Calculated properties

* PbSnTeSe [No. 7], 2/2 superlattice: DFT-PBEsol (remark: doubtful: the gap is so narrow that the bands may be inverted) hole effective mass (harmonic mean over directions) 0.322 m_0
* Sr₂BiBr [No. 166]: PET-OMat-S (machine-learned potential) cell volume per atom 38.9 Å^3/atom
* Ba2SnPbO6 [P4/mmm], 2 + 2 superlattice: DFT (LDA) (remark: doubtful: it includes the strain energy of another functional's geometry) formation enthalpy -2.36 eV per atom
* LaCoBi₂ [No. 129]: DFT-PBEsol formation enthalpy -0.47 eV per atom
* MgAl₂Se₂S₂ [No. 5], 1/1 superlattice: PET-OMAD-S (machine-learned potential) Debye temperature ΘD from the average sound velocity 299.8 K
* ordered Mg₀.₅Zn₀.₅S₀.₂₅Se₀.₇₅ [No. 42], 1/1 superlattice: r²SCAN50 theoretical VBM–CBM gap 5.54 eV
* RbF [Cmcm]: DFT (LDA) formation enthalpy -2.80 eV per atom; vs measured: RbF (B1, Fm-3m): formation enthalpy -2.89 eV/atom (298.15 K)
* MnCu₂Ag₂ZnAl₂ [No. 99], 1/1 superlattice: DFT (LDA) average DOS within approximately ±0.4 eV of the Fermi level 0.382 states/eV per atom, degree of spin polarisation around EF -22.18 %, largest local magnetic moment (spin contribution) 3.124 μ_B
* ordered CaAlGaSn₀.₅Ge₀.₅ [No. 35], 2/2 superlattice: DFT-PBEsol formation enthalpy -0.29 eV per atom
* YLuTa₂S₈ [No. 10], 1/1 superlattice: r²SCAN+D3(BJ) formation enthalpy -1.63 eV per atom
* MnCdSe₂ [No. 164], 1/1 superlattice: MACE-MPA-0 (machine-learned potential) Debye temperature ΘD from the average sound velocity 187.4 K
* LiCoIrSi [F-43m], 1 + 1 superlattice: DFT-PBEsol cell volume per atom 11.0 Å^3/atom
* Au₈CuAgIn₂ [No. 51], 2/2 superlattice: WC theoretical VBM–CBM gap 0.00 eV
* ζ-Nb₄C₃: DFT (r2SCAN) density ρ 7.742 g/cm³, mean nearest-neighbor separation 2.203 Å, length of lattice vector a 3.152 Å, unit-cell parameter c 30.49 Å, mean bond length at the Nb site for 3-fold coordination 2.205 Å; vs measured: a = 3.14, c = 30.1 Å (laitakarite type)
* LaCuAuGaGe [No. 44], 1/1 superlattice: WC average DOS within approximately ±0.4 eV of the Fermi level 0.377 states/eV per atom
* CdSe [No. 194]: MACE-MPA-0 (machine-learned potential) formation enthalpy -0.45 eV per atom; vs measured: CdSe (P63mc): formation enthalpy -144.8 kJ/mol, or -0.7504 eV/atom
* Mg2Ga2S5, sheet: HISS EA 3.39 eV
* LaScPd2InGa [P2/m], 1 + 1 superlattice: rMS-RPBEl (remark: doubtful: it includes the strain energy of another functional's geometry) formation enthalpy -0.83 eV per atom
* Pb₃SnTe₄ [No. 12]: hybrid DFT (HSE06) formation enthalpy -0.42 eV per atom
* HfIn₃ [No. 139]: DFT (r2SCAN) cell volume per atom 22.0 Å^3/atom
* 1T-VSeS [P3m1], 1 + 1 superlattice: rev-vdW-DF2 cell volume per atom 18.1 Å^3/atom
* Zr₄RuRh₃ [No. 38]: PET-OMat-S (machine-learned potential) formation enthalpy -0.76 eV per atom
* Na2GeO3 [Cmc21]: DFT (r2SCAN) CBM effective mass 0.43 m_0
* Nb₂SiB [No. 194]: PBEsol+DMFT max. long-lived d moment (PM state) 0.057 μ_B, largest equal-time local magnetic moment of any d shell 1.689 μ_B, m*/m_band 1.071
* ordered Hf₀.₅Zr₀.₅SnS₄ [No. 11], 2/2 superlattice: HSE06+D3(BJ) theoretical VBM–CBM gap 0.88 eV
* NiAs-type AlAs [P63/mmc]: DFT (r2SCAN) density ρ 4.681 g/cm³, mean nearest-neighbor separation 2.625 Å, length of lattice vector a 3.754 Å, unit-cell parameter c 5.923 Å, mean bond length at the As site for 6-fold coordination 2.625 Å; vs measured: AlAs (F-43m): density 3.7 g/cm³
* ordered Fe₂In₀.₅Ga₀.₅ [No. 164], 1/1 superlattice: TASK net spin moment 1.71 μ_B/atom
* CoPdSi₂ [No. 11], 1/1 superlattice: HSE12 average DOS within approximately ±0.4 eV of the Fermi level 0.119 states/eV per atom
* FrKAu₂Te₂ [No. 164]: MS-B86bl formation enthalpy -0.68 eV per atom
* LiAuS [No. 63]: PET-OMAD-S (machine-learned potential) formation enthalpy -0.65 eV per atom
* U₂SOTe₂ [No. 115], 1/1 superlattice: DFT-PBEsol average DOS within approximately ±0.4 eV of the Fermi level 1.880 states/eV per atom, degree of spin polarisation around EF 93.03 %, largest local magnetic moment (spin contribution) 2.013 μ_B
* ordered Mo₁.₅W₁.₅Ge [No. 148], 2/2 superlattice: r²SCAN-L average DOS within approximately ±0.4 eV of the Fermi level 0.484 states/eV per atom